{"compound": "Ir2Ca2NaO7", "space_group": "No. 36", "method": "r2SCAN+rVV10", "bulk elastic modulus [GPa]": 152}
{"compound": "TaBe2N3", "space_group": "No. 36", "method": "r2SCAN", "bulk elastic modulus [GPa]": 169}
{"compound": "Ti2CN", "space_group": "No. 227", "method": "r2SCAN", "bulk elastic modulus [GPa]": 282}
{"compound": "NaAlSnP2", "space_group": "R3m", "method": "r2SCAN+rVV10", "bulk elastic modulus [GPa]": 46}
{"compound": "ZrCu4Zn", "space_group": "F-43m", "method": "r2SCAN", "bulk elastic modulus [GPa]": 148}
{"compound": "Ca3B2N4", "space_group": "No. 166", "method": "r2SCAN", "bulk elastic modulus [GPa]": 93}
{"compound": "CuGeO3 (copper germanate)", "space_group": "No. 12", "method": "r2SCAN+U+rVV10", "bulk elastic modulus [GPa]": 79, "measured": "CuGeO3 (orthorhombic, Pmma): bulk modulus = 39.5 GPa (hydrostatic pressure medium, high-pressure X-ray diffraction)"}
{"compound": "Pt5Cd3", "space_group": "Cmmm", "method": "r2SCAN", "bulk elastic modulus [GPa]": 182}
{"compound": "TcTa11Ge24", "space_group": "No. 21", "method": "r2SCAN", "bulk elastic modulus [GPa]": 165}
{"compound": "Nb6Ba7O21", "space_group": "No. 166", "method": "r2SCAN", "bulk elastic modulus [GPa]": 136}
{"compound": "LaAlWO6", "space_group": "P-31c", "method": "r2SCAN", "bulk elastic modulus [GPa]": 153}
{"compound": "GaRu2Dy2Si3", "space_group": "No. 11", "method": "r2SCAN", "bulk elastic modulus [GPa]": 133}
{"compound": "SrLa3Al4O12", "space_group": "P4/mmm", "method": "r2SCAN", "bulk elastic modulus [GPa]": 200}
{"compound": "SnHfS3", "space_group": "No. 11", "method": "r2SCAN+rVV10", "bulk elastic modulus [GPa]": 24}
{"compound": "Ti3AlSr4O12", "space_group": "No. 229", "method": "r2SCAN", "bulk elastic modulus [GPa]": 183}
{"compound": "Ti3ScC4", "space_group": "No. 166", "method": "r2SCAN", "bulk elastic modulus [GPa]": 232}
{"compound": "IrGd2Te", "space_group": "No. 63", "method": "r2SCAN+rVV10", "bulk elastic modulus [GPa]": 72}
{"compound": "NbNaN2", "space_group": "No. 155", "method": "r2SCAN", "bulk elastic modulus [GPa]": 65}
{"compound": "Pt5MoSi", "space_group": "No. 123", "method": "r2SCAN", "bulk elastic modulus [GPa]": 244}
{"compound": "Ti10N13", "space_group": "No. 12", "method": "r2SCAN", "bulk elastic modulus [GPa]": 226}
{"compound": "CuGdSrSe3", "space_group": "No. 62", "method": "r2SCAN+rVV10", "bulk elastic modulus [GPa]": 53}
{"compound": "VTcSi4", "space_group": "Cmmm", "method": "r2SCAN", "bulk elastic modulus [GPa]": 212}
{"compound": "VAs2 (vanadium diarsenide)", "space_group": "No. 140", "method": "r2SCAN", "bulk elastic modulus [GPa]": 109}
{"compound": "V2Ni2AgNaO8", "space_group": "No. 11", "method": "r2SCAN+rVV10", "bulk elastic modulus [GPa]": 79}